DFT results

Q: What does DFT-r2SCAN give for a nitrogen–vacancy defect pair (N_{O}–V_{O}) in bixbyite indium sesquioxide (space group Ia-3) (charge +1, atom: O with 4 In at 2.14 to 2.28 Å, 2.7 Å from the defect)?
A: The ground-state Bader charge of O is -1.27 e and the O Bader charge variation ΔQ with respect to the perfect lattice is 0.02 e.

Q: What does DFT-r2SCAN give for an O atom (bonded to 1 In and 2 Ga; 2.55 Å from the defect) at an O vacancy holding one H (charge -1; as H on metal; the missing O was bonded to 1 In, 1 Ga and 2 Zn; nearest metals Ga at 1.9 Å, Zn at 2.1 Å, In at 2.3 Å, Ga at 2.4 Å and Zn at 2.5 Å) in non-crystalline InGaZnO4 formed by cooling at 270 kelvin per picosecond (remark: not checked against measurements; a learned potential made the glass; metals trap two of the electrons, and in HSE06 such forms are almost never as stable as charge +1; without the cell's charged background, about 0.2 eV higher per unit of positive charge; with the core hole its sign may differ)?
A: The initial-state ΔBE(O 1s) vs. the O mean in the defect-free film is -0.05 eV and the defect-induced initial-state shift in the O 1s binding energy of the same atom is 0.15 eV.

Task: estimate the harmonic transition-state theory on optB88-vdW//rev-vdW-DF2 result for the elementary step C2H5* → C2H4* + H* on the Ru/Si-terminated (110) surface of RuSi in the CsCl structure type (remark: the same calculation in rev-vdW-DF2 missed its lab check on barriers).
Answer: log₁₀ of the forward rate constant kf (s⁻¹) at 200 °C 3.2, log₁₀ of the forward rate constant kf (s⁻¹) at 300 °C 4.8, log₁₀ of the forward rate constant kf (s⁻¹) at 400 °C 6.0 and log10(k_rev/s⁻¹) at 300 °C, per site at unit coverages 5.0

Q: What does harmonic transition-state theory on RPBE//rev-vdW-DF2 give for the reaction Ru(cod)(CO)3* + O* → Ru(cod)(CO)2* + CO2* on Ru(0001) (cod: 1,5-cyclooctadiene) (remark: a ligand is bound by another atom than usual; only an estimate, as no saddle converged)?
A: The log10 of the forward rate constant in site⁻¹ s⁻¹ at 200 °C and unit coverages is -4.9, the log10 of the forward rate constant in site⁻¹ s⁻¹ at 300 °C and unit coverages is -1.6 and the log10 of the forward rate constant in site⁻¹ s⁻¹ at 400 °C and unit coverages is 0.7.